Crystal & Theory & Remark & Harmonic-oscillator adsorption free energy at 10 Pa, 200 °C [eV] & Harmonic-oscillator adsorption free energy at 10 Pa, 300 °C [eV] & Harmonic-oscillator adsorption free energy at 10 Pa, 400 °C [eV] \\
\hline
CH$_2$CHCHCH$_2$/Ir(100) & optB88-vdW//rev-vdW-DF2 & the same calculation in rev-vdW-DF2 missed its lab check on binding energies & -1.53 & -1.25 & -0.96 \\